Calculated properties

Formula; Symmetry; System; Method; Result
Rh5PtNi4; P3m1; -; PBEsol+DMFT; "long-time d-shell moment in the paramagnet (maximum over sites) 0.330 μ_B; instantaneous d-shell moment (maximum over sites) 1.317 μ_B; effective mass enhancement 1.653"
RbIn2TiCl6; R3; -; PBEsol+DMFT; "long-time d-shell moment in the paramagnet (maximum over sites) 1.000 μ_B; instantaneous d-shell moment (maximum over sites) 1.394 μ_B"
Nb; -; -; PBEsol+DMFT; "long-time d-shell moment in the paramagnet (maximum over sites) 0.132 μ_B; instantaneous d-shell moment (maximum over sites) 1.744 μ_B; effective mass enhancement 1.121"
ZnCuHf2O6; R3; -; PBEsol+DMFT; "long-time d-shell moment in the paramagnet (maximum over sites) 0.930 μ_B; instantaneous d-shell moment (maximum over sites) 0.971 μ_B"
CoI3; C2/m; -; PBEsol+DMFT; "long-time d-shell moment in the paramagnet (maximum over sites) 0.020 μ_B; instantaneous d-shell moment (maximum over sites) 1.292 μ_B"
Cr2RhCu; P4/mmm; -; PBEsol+DMFT; "long-time d-shell moment in the paramagnet (maximum over sites) 1.076 μ_B; instantaneous d-shell moment (maximum over sites) 2.361 μ_B; effective mass enhancement 1.911"
Sn2Cr3S8; C2/m; on the lattice of Sn2Cr3Se8; PBEsol+DMFT; "long-time d-shell moment in the paramagnet (maximum over sites) 3.170 μ_B; instantaneous d-shell moment (maximum over sites) 3.402 μ_B"
Ti3Co3IrAl; C2221; -; PBEsol+DMFT; "long-time d-shell moment in the paramagnet (maximum over sites) 0.606 μ_B; instantaneous d-shell moment (maximum over sites) 1.591 μ_B; effective mass enhancement 1.840"
HfCo2Sn; P4/mmm; -; PBEsol+DMFT; "long-time d-shell moment in the paramagnet (maximum over sites) 0.368 μ_B; instantaneous d-shell moment (maximum over sites) 1.429 μ_B; effective mass enhancement 1.645"
MnAlPb; P4/nmm; on the lattice of MnAlGe; PBEsol+DMFT; "long-time d-shell moment in the paramagnet (maximum over sites) 1.504 μ_B; instantaneous d-shell moment (maximum over sites) 2.297 μ_B; effective mass enhancement 3.358"
V3GeN2; P63/mmc; at the lattice parameters of Ti3GeN2; PBEsol+DMFT; "long-time d-shell moment in the paramagnet (maximum over sites) 0.809 μ_B; instantaneous d-shell moment (maximum over sites) 1.960 μ_B; effective mass enhancement 1.761"
D022 TiAl3; I4/mmm; -; PBEsol+DMFT; "long-time d-shell moment in the paramagnet (maximum over sites) 0.162 μ_B; instantaneous d-shell moment (maximum over sites) 1.669 μ_B; effective mass enhancement 1.139"